- OH-terminated amorphous HfO2 (6.7 OH nm⁻²), Hf atom (bonded to 4 I, and to 2 O of the surface) of intact adsorbed HfI4, coverage 0.84 per nm²: HSE06 ΔSCF on r²SCAN+rVV10 geometries (remark: its lab check passed, but had no case like this; one small patch, and a learned potential made the glass; less sure for a transition metal in a compound) ΔBE(Hf 4f7/2) vs. the substrate peak 0.96 eV
- aqueous-phase Si-O bond-breaking reaction between the H2PO4⁻ anion and Si(OH)3-OH, 3 further explicit waters, etchant at 1 mol/L, an alternative to the lowest path found, associative path: LC-ωPBE-D3(BJ)/SMD//B3LYP-D4 (remark: this method missed its lab check) Gibbs free energy barrier at 25 °C (largest rise from the reactants or any preceding minimum) 54.8 kJ/mol
- Mo(C6H6)2* on NH-precovered Mo(110), 9.1 NH nm⁻², 1.75 nm² cell: optB88-vdW//rev-vdW-DF2 (remark: the same calculation in rev-vdW-DF2 missed its lab check on clean surfaces; the layer rearranges into a higher form than its reference, and a lower one may exist) chemisorption or physisorption energy (negative if bound) -1.13 eV, E_ads − E_ads(clean surface), positive if weaker 0.75 eV
- substitutional O atom in the top layer of Cu(111), O relaxes off the site: BEEF-vdW on rescaled rev-vdW-DF2 geometries (remark: the same calculation in rev-vdW-DF2 missed its lab check on pure metals) substitution energy ΔE_sub (O reservoir: H2O gas minus H2, Cu reservoir: solid Cu) 1.67 eV, segregation energy ΔE_seg referenced to a like site 4.1 Å beneath the surface (negative values favour this site) -0.88 eV
- V_O near the a-SiO2/1L-MoS2 interface, 2.5 Å into the amorphous SiO2 from interface 1, total charge 0, reaction: Si-Si + H2O → Si-OH + H-Si: HISS + transition-state theory with a kT/h prefactor (remark: one path at one site in one model; the reactants have a lower arrangement; not checked against measurements) decadic logarithm of the forward rate constant in 1/s, corrected for zero-point energy, at 125 °C 0.1, decadic logarithm of the forward rate constant in 1/s, corrected for zero-point energy, at 400 °C 5.6
- monoclinic Ga2O3, gallium-site arsenic, on the 4i site with 6 O neighbours at a mean 2.00 Å: G0W0@r²SCAN + r²SCAN relaxation energies (remark: the host's gap may be too narrow; not converged with the cell's size; not checked against measurements) ε(+2/0) − Ev 3.28 eV
- non-crystalline InGaZnO4 formed by cooling at 270 kelvin per picosecond, Zn atom (bonded to 4 O; 3.64 Å from the defect) at an O vacancy (charge 0; the missing O was bonded to 2 In and 1 Ga; nearest metals Ga at 1.7 Å, In at 2.0 Å, In at 2.5 Å, Zn at 2.9 Å and In at 3.0 Å): HSE06 on r²SCAN geometries (remark: such values missed their lab check; a learned potential made the glass) ⁶⁷Zn C_Q 44.1 MHz
- solid Nb(acac)(OMe)2Cl2, molecular crystal, space group P21/c, 4 formula units per primitive cell: r²SCAN-D4//rev-vdW-DF2 (remark: the same calculation in rev-vdW-DF2 missed its lab check on differences between like compounds) sublimation energy excluding zero-point and thermal contributions 105.6 kJ/mol, enthalpy of sublimation at 298 K, estimated as the static sublimation energy minus 2RT 100.7 kJ/mol, static sublimation energy (D4 dispersion term only) 52.6 kJ/mol
- Ge in Fd-3m, No. 227, Bi substituting for Ge at an extrinsic stacking fault (ESF) on (111), charge +1: r²SCAN (VASP) net atomic charge of Bi from Bader analysis, site nearest the fault plane 0.0 e, closest bismuth–germanium contact at the position nearest the plane of the fault 2.689 Å, off-site shift Δr(Bi) at the site closest to the fault 0.01 Å, Bader charge of Bi far from the fault 0.0 e, smallest bismuth–germanium separation well away from the fault 2.695 Å, off-site shift Δr(Bi) at a site remote from the fault 0.00 Å
- the gas-phase ligand exchange SiCl(CH3)3 + SiH3N(CH3)2 → Si(CH3)3(N(CH3)2) + SiH3Cl: ωB97M-V//ωB97X-D3(BJ) Eckart tunneling correction factor for the highest transition state at 100 °C 1, Eckart tunneling correction factor for the highest transition state at 200 °C 1, Eckart tunneling correction factor for the highest transition state at 300 °C 1, Eckart tunneling correction factor for the highest transition state at 400 °C 1
- ZrO2 in P42/nmc, No. 137, iron in an interstitial position: r²SCAN with HSE06 band edges (remark: a lower state may be missing; such peaks were too low in GaN) PL peak position for radiative electron capture by the +3 charge state 2.15 eV
- ScAl in Pm-3m, No. 221, antisite mixing between the sublattices, long-range order parameter 0.75, where 1 is ordered and 0 random: LDA on PBEsol geometries (remark: run without spin, though such a defect may be magnetic) g(EF), electronic density of states per atom at the Fermi level 0.79 states/(eV atom), E − E_perfect per atom 0.098 eV per atom
- amorphous ternary oxide containing indium and zinc in a mole ratio of 1 to 2, O atom (of a hydroxyl; neighbours Zn at 2.03 Å (which has 4 O), In at 2.20 Å (6 O); H at 0.985 Å; 0.99 Å from the defect) at interstitial H (charge -1; as a hydroxyl; nearest metals Zn at 2.4 Å, In at 2.4 Å, In at 2.8 Å, Zn at 3.0 Å and In at 3.0 Å): r²SCAN (remark: such values missed their lab check; a learned potential made the glass; it may ionize in a larger cell; metals trap two of the electrons, and in HSE06 such forms are almost never as stable as charge +1; the sign means little, as η is near 1) C_Q(¹⁷O) 5.83 MHz, asymmetry ηQ of the quadrupole coupling tensor 0.93
- isolated Rh⁰–Au⁰ atom pair, lowest electronic state found: scalar-relativistic r²SCAN energy of the HOMO with the atoms 1.5 Å apart -3.85 eV, energy of the HOMO with the atoms 1.6 Å apart -3.99 eV, energy of the HOMO with the atoms 1.8 Å apart -4.19 eV, energy of the HOMO with the atoms 2 Å apart -4.57 eV, energy of the HOMO with the atoms 2.2 Å apart -4.87 eV, energy of the HOMO with the atoms 2.4 Å apart -5.12 eV
- Ir in Fm-3m, No. 225, isolated [110] nanowire with a diameter of 0.97 nm, made, 14 atoms per repeat: PBEsol on rescaled r²SCAN geometries (remark: this method missed its lab check on elements' work functions) work function 5.34 eV
- reaction Ru(acac)3* → Ru(CH3C(O)CHC(CH2)O)(acac)2* + H* on Ru(0001) precovered with 5.0 O per nm², 1.59 nm² cell, acac: acetylacetonate: rev-vdW-DF2 r(C···H) of the scissile bond in the transition structure 1.47 Å, TS imaginary mode frequency with a frozen slab (absolute value) 814 cm⁻¹, Q_ads^TS (Bader, net) -0.81 e, ΔZPE‡ (forward) -0.09 eV
- gaseous PCl2(OEt), name: dichloro(ethoxy)phosphine: CCSD(T)//ωB97X-D3(BJ) (remark: not checked against measurements) vertical IP 10.14 eV, adiabatic ionization energy (AIE) 9.23 eV, adiabatic electron affinity Eea 0.79 eV, anion VDE 3.09 eV
- W adatom on bare GaN(10-10): r²SCAN+rVV10 (remark: this method missed its lab check on metal adatoms; a lower site may have been missed; functionals disagree on its spin; one such structure, met by chance) free-atom-referenced adsorption energy once the atom has entered or restructured the surface -4.755 eV
- reaction Rh(Me-amd)(CO)2* + O* → Rh(CH3NC(CH3)NCH2)(CO)2* + OH* on Rh(111), Me-amd: N,N'-dimethylacetamidinate: harmonic transition-state theory on r²SCAN+rVV10//rev-vdW-DF2 (remark: the same calculation in rev-vdW-DF2 missed its lab check on barriers; a bond is so stretched that an adsorbate may be little more than its pieces; a ligand is bound by another atom than usual; the slab's lower magnetic state isn't used) log10 of the reverse rate coefficient in s⁻¹ per surface site at 300 °C, for unit coverages of the reacting species 0.5
- aqueous cleavage of the Si-N bond of Si(OH)3-NHSiH3 (a cluster model of silicon nitride) by water (helped by acetic acid), 3 further explicit waters, etchant at 1 mol/L, associative path: ωB97M-V/C-PCM//B3LYP-D4 (remark: this method missed its lab check; in ωB97M-V/SMD it lies below a neighboring minimum, so is no barrier from that side) Gibbs free energy of the second transition state (H transfer) relative to the separated reactants at 25 °C 21.6 kJ/mol
- dissociative (e,2e) reaction of gas-phase TaF5(C2H4) leading to neutral TaF4(C2H4) and the F⁺ ion: r²SCAN-D4//ωB97X-D3(BJ) (remark: not checked against measurements) thermodynamic energy threshold E_thr at 0 K 23.11 eV
- wurtzite BeO in P63mc, No. 186, hydrogen in an interstitial position paired with a beryllium monovacancy, charge -1, atom: O with 1 H at 1.00 Å and 3 Be at 1.68 Å, 1.0 Å from the defect: HSE06 ΔSCF on r²SCAN geometries (remark: such values missed their lab check) O 1s XPS chemical shift relative to the defect-free host 0.89 eV
- the aqueous conversion of [WO2(C3H2O4)(OH)(H2O)]⁻ (distorted octahedral, singlet, ligand bound by 2 carboxyl O) to [WO2(C3H3O4)(OH)2(H2O)]⁻ (octahedral, singlet, ligand bound by 1 carboxyl O, protonated at carboxyl O), balanced by liquid water; ligand, in any protonation state: malonate: r²SCAN-D4/SMD//B3LYP-D4 with no outer waters (remark: not checked against measurements) ΔG⦵ at 25 °C 7.9 kJ/mol
- (001) face of silicon (2×1 structure, rest of the surface covered with H), band of the antisymmetric deformation of SiH3 bonded to Ge (2 modes per cell) at the reacting site after the step SiH3Cl(g) → SiH3* + Cl* (at the two atoms of one dimer (bare Ge and bare Ge)), 2.4 nm² cell: r²SCAN+rVV10 (remark: not checked against measurements; this method's intensities are noisy on Si and Ge, and weak ones by twofold or more; the product may have lower forms) IR intensity per cell with the field normal to the surface 2.7 km/mol